* TaNbSb2 (010) (Imm2), 11.1 Å thick film: PET-OMAD-S (machine-learned potential) surface energy γ 1.83 J m⁻²
* Ag2CuIn (100) (I-4m2), 6.1 Å thick film: PBE+D3(BJ) (remark: doubtful: it includes the strain energy of another functional's geometry) surface energy γ 1.34 J m⁻²